{"formula": "NiRbBr₃ (10-10) surface", "sg": "P6₃/mmc, #194", "case": "18.8 Å film", "xc": "r²SCAN+rVV10", "remark": "not the ground state", "largest local spin magnetic moment μ_spin [Bohr magnetons]": 1.543}
{"formula": "PbFCl-type HoSF", "xc": "HSE06", "largest local spin magnetic moment μ_spin [Bohr magnetons]": 3.945}
{"formula": "CrSnO4", "sg": "I-4m2", "case": "(100) surface, 7.6 Å film", "xc": "HSE06", "largest local spin magnetic moment μ_spin [Bohr magnetons]": 1.818}
{"formula": "SnTiZr", "sg": "I4/mmm, #139", "xc": "HISS", "remark": "doubtful", "largest local spin magnetic moment μ_spin [Bohr magnetons]": 1.100}
{"formula": "MnB₂TiO₆", "sg": "R-3, #148", "xc": "PBEsol", "largest local spin magnetic moment μ_spin [Bohr magnetons]": 4.224}
{"formula": "AgNiF₂ (11-20) surface", "sg": "R-3m, #166", "case": "8.7 Å film", "xc": "r2SCAN", "largest local spin magnetic moment μ_spin [Bohr magnetons]": 1.740}
{"formula": "Na2NiPbO4", "sg": "P2/m", "xc": "PBEsol", "largest local spin magnetic moment μ_spin [Bohr magnetons]": 1.548}
{"formula": "pyrite-type GeN₂", "sg": "Pa-3, #205", "case": "rhenium on the germanium site, 1 in 8", "xc": "r2SCAN", "remark": "doubtful", "largest local spin magnetic moment μ_spin [Bohr magnetons]": 1.667}